[r²SCAN+rVV10] bare (0001)-oriented α-Al2O3 substrate, reaction HfCl4 → HfCl3* + Cl* (dissociative adsorption), 1.37 nm² slab cell: Bader charge of the reacting O atom at the transition state = -1.56 e, Bader charge of the reacting Al atom at the transition state = 2.56 e, Bader charge of the reacting Hf atom at the transition state = 2.59 e, Bader charge of the reacting Cl atom at the transition state = -0.82 e
[r²SCAN+rVV10] amorphous SiO2 with 4.1 OH per 100 Å² of surface, reaction O-[C3H9Si]* + WCl5 → O-WCl4* + [C3H9Si]Cl at a full inhibitor layer of (dimethylamino)trimethylsilane (bound by SiMe3(NMe2) + H* → SiC3H9* + C2H7N; 2.8 per nm²), lateral cell area: 1.45 nm² (remark: one patch of a glass that a learned potential made; the slab has a lower form): Bader charge of the reacting O atom at the transition state = -1.45 e, Bader charge of the reacting Si atom at the transition state = 2.81 e, Bader charge of the reacting W atom at the transition state = 2.40 e, Bader charge of the reacting Cl atom at the transition state = -0.59 e
[r²SCAN+rVV10] amorphous HfO2 with 6.7×10¹⁴ OH/cm², reaction O-H* + Hf(NMe2)4 → O-Hf(NMe2)3* + HNMe2 (first ligand exchange), 1.19 nm² slab cell (remark: one patch of a glass that a learned potential made): Bader charge of the reacting O atom at the transition state = -1.34 e, Bader charge of the reacting H atom at the transition state = 0.57 e, Bader charge of the reacting Hf atom at the transition state = 2.51 e, Bader charge of the reacting N atom at the transition state = -1.24 e
[r²SCAN+rVV10] pristine (100) surface of TiN, reaction [C4H10O3P]* + Mo(cht)(CO)3 → [C4H10O3P]Mo(cht)(CO)2* + CO (Mo(cht)(CO)3 = tricarbonyl(cycloheptatriene)molybdenum) at a full inhibitor layer of butylphosphonic acid (bound by BuPO3H2 → PC4H10O3* + ½ H2; 5.6 per nm²), less one molecule per cell,, lateral cell area: 1.78 nm² (remark: a spectator ligand has slipped on or left its metal): Bader charge of the reacting O atom at the transition state = -1.48 e, Bader charge of the reacting Mo atom at the transition state = 1.35 e, Bader charge of the reacting C atom at the transition state = 1.18 e